{"formula": "silver", "xc": "PBE+D4", "remark": "doubtful: the k-mesh, or the interpolation on it, may be too coarse", "density of states within about 0.4 eV of the Fermi level [states/eV per atom]": 0.314}
{"formula": "Ti2SiGe", "sg": "P-6m2", "xc": "GGA-PBEsol", "density of states within about 0.4 eV of the Fermi level [states/eV per atom]": 0.581}
{"formula": "La6GaAs", "sg": "P4/mmm", "case": "Ge substituting for As, 1 in 4", "xc": "optB88-vdW", "density of states within about 0.4 eV of the Fermi level [states/eV per atom]": 1.177}
{"formula": "HfTiGa4", "sg": "I-4m2", "case": "In-on-Ga substitution (InGa) (next to 6 Ga, 2 Hf and 4 Ti), substituted fraction x = 1/16", "xc": "GGA-PBEsol", "density of states within about 0.4 eV of the Fermi level [states/eV per atom]": 0.369}
{"formula": "PtNi3GeSi3", "sg": "Pm", "xc": "GGA-PBE", "density of states within about 0.4 eV of the Fermi level [states/eV per atom]": 0.304}
{"formula": "WTi3C4", "sg": "R-3m", "case": "B substituting for C (next to 6 Ti), 6.25% B", "xc": "GGA-PBEsol", "density of states within about 0.4 eV of the Fermi level [states/eV per atom]": 0.290}
{"formula": "La3Si3Sb", "sg": "P-6m2", "xc": "LDA", "density of states within about 0.4 eV of the Fermi level [states/eV per atom]": 0.517}
{"formula": "Pd2BiSb", "sg": "P-6m2", "case": "neutral Sb vacancy (VSb), 32-atom supercell", "xc": "r²SCAN", "density of states within about 0.4 eV of the Fermi level [states/eV per atom]": 0.481}
{"formula": "SnCdSeTe", "sg": "R3m", "xc": "SCAN", "density of states within about 0.4 eV of the Fermi level [states/eV per atom]": 0.162}
{"formula": "Ti4C3N", "sg": "Pm-3m", "case": "F-on-N substitution (FN), substituted fraction x = 1/4", "xc": "GGA-PBEsol", "density of states within about 0.4 eV of the Fermi level [states/eV per atom]": 0.265}
{"formula": "PtCuAl4", "sg": "R-3m", "xc": "r2SCAN+SOC", "density of states within about 0.4 eV of the Fermi level [states/eV per atom]": 0.338}
{"formula": "fluorite-type CoSi2", "sg": "Fm-3m", "case": "neutral Si vacancy, 24-atom cell", "xc": "TPSS", "density of states within about 0.4 eV of the Fermi level [states/eV per atom]": 0.432}